Relaxed structures from a DFT study of an O vacancy holding one H in amorphous In-W oxide (In:W = 14:1)

They can include metastable forms and reference structures, such as a clean host or a free molecule. Learned potentials proposed many of the starting structures, and made any amorphous part.

A periodic cell (HIn56O95W4, charge -1), relaxed in r2SCAN:
156
Lattice="12.7187 0 0 0 12.7187 0 0 0 12.7187" pbc="T T T"
O 8.506 5.129 -0.001
In 12.395 11.622 0.018
In 5.159 1.428 0.101
O 9.357 11.979 0.305
In 12.146 8.011 0.375
In 7.48 6.903 0.592
O 6.541 12.353 0.595
In 2.32 6.945 0.742
O 5.68 7.897 0.68
In 9.491 9.769 0.711
In 3.26 11.075 0.831
O 2.95 8.966 1.028
O 3.443 0.555 1.094
O 0.056 3.245 1.055
In 7.642 3.505 1.097
In 4.515 4.625 1.109
O 9.765 1.864 1.16
O 11.888 0.445 1.316
In 1.804 2.068 1.269
O 10.371 7.988 1.399
O 5.633 2.735 1.646
O 6.412 5.289 1.666
O 0.504 6.688 1.805
W 9.936 0.192 1.867
O 2.894 3.664 1.948
O 7.811 10.18 2.049
O 10.523 5.044 2.058
O 5.116 10.52 2.111
O 10.647 11.008 2.077
O 3.714 6.338 2.168
W 6.572 11.579 2.246
In 4.417 8.359 2.329
O 7.984 7.331 2.609
O 8.26 0.074 2.65
In 12.47 4.54 2.785
O 2.486 11.264 2.791
O 5.633 0.183 3.14
O 7.933 3.065 3.112
O 1.543 1.424 3.22
In 9.986 6.842 3.196
In 3.388 0.263 3.39
O 10.459 0.424 3.662
In 6.018 2.359 3.699
In 6.489 5.967 3.712
O 0.171 9.038 3.758
O 11.543 2.999 3.906
O 5.737 8.097 3.858
In 11.239 10.261 3.894
In 12.439 1.081 4.011
In 3.054 3.845 4.036
In 0.943 7.128 4.001
In 7.69 9.016 3.958
O 1.389 5.044 4.122
O 3.972 2.001 4.243
In 9.563 3.654 4.25
O 11.666 6.158 4.289
O 2.842 8.413 4.283
O 9.841 8.72 4.296
O 7.175 11.12 4.271
O 5.205 4.326 4.412
In 1.691 10.311 4.401
O 8.512 5.558 4.474
O 12.699 11.72 4.552
In 8.828 12.565 4.978
O 3.786 12.185 5.467
O 6.104 1.387 5.583
O 8.957 1.938 5.586
In 4.442 8.112 5.631
O 10.203 11.065 5.596
O 5.879 6.494 5.863
In 5.885 11.82 5.871
O 7.859 8.349 6.018
O 12.441 1.235 6.172
O 2.749 3.223 6.206
O 10.28 4.215 6.225
O 0.748 6.974 6.256
O 5.369 9.845 6.326
In 4.06 1.479 6.414
In 11.7 5.711 6.415
In 8.149 6.187 6.448
O 1.381 10.615 6.509
In 9.774 9.139 6.556
In 5.101 4.729 6.704
In 12.102 11.731 6.72
O 7.694 12.434 6.695
In 10.663 2.247 6.807
In 7.324 2.275 7.028
In 2.166 5.383 6.959
O 10.066 7.002 7.072
In 1.214 2.243 7.248
O 7.229 4.441 7.215
O 0.385 4.201 7.365
In 0.972 8.698 7.44
O 3.111 8.817 7.401
O 11.666 9.613 7.425
In 3.231 11.156 7.413
O 10.447 0.245 7.658
O 5.224 2.727 7.724
In 6.699 9.02 7.723
O 2.528 0.669 7.782
H 5.347 7.748 7.866
O 5.081 12.04 7.962
O 8.472 10.068 8.11
O 7.648 7.024 8.535
In 8.583 12.256 8.511
O 10.627 2.754 8.821
O 2.053 6.497 8.807
O 7.933 1.62 8.904
O 5.248 5.623 8.912
O 11.895 5.945 8.887
In 3.881 7.42 8.861
O 12.666 11.831 8.898
O 0.467 1.953 9.219
In 10.051 6.772 9.231
In 12.238 3.914 9.453
In 11.237 0.637 9.621
O 3.271 3.531 9.571
W 6.927 5.677 9.635
O 0.666 8.918 9.559
In 11.569 10.054 9.616
O 2.86 11.228 9.589
O 8.86 5.165 9.73
In 1.573 0.192 9.777
In 5.285 2.573 9.798
O 6.237 9.532 9.792
O 10.08 8.629 9.95
O 10.026 11.448 10.018
In 5.186 11.611 10.021
O 6.866 3.872 10.137
In 8.97 3.07 10.162
In 0.563 6.791 10.281
In 8.395 9.842 10.288
O 7.374 11.834 10.319
O 3.755 8.176 10.729
O 4.891 0.841 10.795
O 1.052 4.673 10.762
In 2.279 9.618 10.951
O 9.847 1.375 11.103
O 6.625 6.611 11.096
W 2.66 3.842 11.211
O 10.99 3.745 11.324
O 12.529 0.501 11.36
O 11.501 6.663 11.595
In 5.53 8.862 11.659
In 8.118 0.367 11.762
O 2.005 2.287 11.834
O 4.483 10.693 11.831
O 4.471 3.372 11.921
O 1.214 7.912 11.952
O 7.245 2.164 12.207
O 3.07 5.377 12.223
O 8.037 8.925 12.156
O 11.46 9.882 12.212
O 1.603 11.146 12.216
In 11.522 2.082 12.523
In 10.562 5.238 12.714

A periodic cell (HIn56O95W4, charge -1), relaxed in HSE06:
156
Lattice="12.7187 0 0 0 12.7187 0 0 0 12.7187" pbc="T T T"
O 8.518 5.139 0.046
In 5.165 1.45 0.105
O 9.348 11.977 0.323
In 12.143 8.012 0.396
In 7.503 6.914 0.596
O 5.726 7.918 0.632
O 6.552 12.372 0.621
In 2.318 6.989 0.739
In 9.503 9.769 0.738
In 3.272 11.084 0.827
O 3.013 8.977 0.999
O 3.456 0.557 1.096
O 0.056 3.201 1.094
In 7.621 3.523 1.11
In 4.505 4.634 1.121
O 9.786 1.836 1.164
O 11.871 0.396 1.283
In 1.826 2.076 1.303
O 10.391 8.014 1.449
O 5.628 2.749 1.654
O 6.399 5.305 1.669
O 0.535 6.769 1.817
W 9.939 0.177 1.876
O 2.908 3.665 1.977
O 10.574 5.082 2.035
O 3.732 6.368 2.123
O 7.804 10.183 2.057
O 5.137 10.531 2.095
O 10.606 11.012 2.123
In 4.476 8.356 2.275
W 6.582 11.584 2.254
O 7.989 7.32 2.62
O 8.267 0.068 2.667
In 12.455 4.515 2.8
O 2.537 11.237 2.817
O 7.922 3.08 3.118
O 5.642 0.176 3.153
O 1.528 1.36 3.211
In 9.994 6.841 3.198
In 3.4 0.25 3.394
O 10.461 0.432 3.662
In 6.007 2.361 3.699
In 6.493 5.96 3.709
O 5.739 8.099 3.834
O 0.155 9.033 3.824
O 11.517 2.99 3.901
In 11.231 10.25 3.906
In 12.43 1.082 4.022
In 0.936 7.123 4.008
In 7.688 9.013 3.958
In 3.054 3.853 4.054
O 1.382 5.043 4.072
O 3.966 2 4.219
In 9.544 3.631 4.28
O 11.662 6.154 4.3
O 2.817 8.398 4.316
O 9.828 8.716 4.309
O 7.164 11.111 4.267
O 5.193 4.332 4.417
In 1.684 10.3 4.398
O 8.507 5.545 4.485
O 12.688 11.716 4.566
In 8.819 12.557 4.972
O 3.812 12.205 5.491
O 6.094 1.405 5.59
O 8.939 1.927 5.598
In 4.447 8.134 5.604
O 10.191 11.063 5.589
O 5.858 6.511 5.838
In 5.881 11.81 5.874
O 7.852 8.35 6.026
O 12.418 1.243 6.173
O 2.706 3.189 6.167
O 10.303 4.18 6.23
O 0.749 6.95 6.275
O 5.393 9.83 6.317
In 4.048 1.503 6.386
In 11.696 5.694 6.407
In 8.118 6.207 6.435
In 9.764 9.131 6.541
O 1.4 10.61 6.502
In 5.072 4.766 6.703
In 12.091 11.728 6.696
O 7.684 12.394 6.678
In 10.632 2.219 6.827
In 7.293 2.311 7.018
In 2.168 5.388 7.012
O 10.056 6.981 7.051
In 1.193 2.247 7.229
O 7.197 4.463 7.196
O 0.397 4.215 7.383
In 0.993 8.693 7.416
O 3.121 8.814 7.396
O 11.671 9.6 7.371
In 3.224 11.17 7.425
O 10.437 0.229 7.66
O 5.195 2.739 7.72
In 6.699 9.033 7.736
O 2.525 0.679 7.751
H 5.365 7.74 7.88
O 5.081 11.969 7.995
O 8.481 10.056 8.113
O 7.657 6.996 8.536
In 8.572 12.249 8.494
O 7.984 1.626 8.832
O 10.656 2.734 8.83
O 2.048 6.523 8.835
O 5.251 5.637 8.935
O 11.872 5.929 8.922
In 3.877 7.433 8.856
O 12.642 11.833 8.851
O 0.486 1.957 9.202
In 10.021 6.752 9.189
In 12.244 3.906 9.462
O 0.643 8.924 9.529
In 11.55 10.036 9.52
In 11.216 0.616 9.62
O 3.259 3.55 9.607
W 6.931 5.654 9.628
O 2.812 11.249 9.592
In 1.546 0.193 9.701
O 8.864 5.135 9.727
In 5.233 2.616 9.792
O 6.29 9.531 9.815
O 10.095 8.602 9.913
O 10.043 11.418 9.997
In 5.22 11.644 10.041
In 8.976 3.045 10.124
O 6.865 3.844 10.104
In 0.536 6.802 10.288
In 8.428 9.836 10.298
O 7.405 11.856 10.319
O 3.754 8.248 10.691
O 4.936 0.878 10.795
O 1.047 4.681 10.758
In 2.235 9.63 10.925
O 9.828 1.365 11.086
O 6.663 6.564 11.088
W 2.64 3.868 11.239
O 12.523 0.495 11.328
O 11.013 3.713 11.343
O 11.527 6.652 11.643
In 5.509 8.899 11.644
In 8.116 0.375 11.79
O 4.52 10.741 11.826
O 1.994 2.335 11.879
O 4.454 3.397 11.943
O 1.209 7.93 11.937
O 7.251 2.166 12.246
O 3.036 5.389 12.243
O 8.104 8.918 12.159
O 1.605 11.11 12.247
O 11.453 9.875 12.279
In 11.532 2.06 12.535
In 10.565 5.215 12.7
In 12.399 11.616 12.687
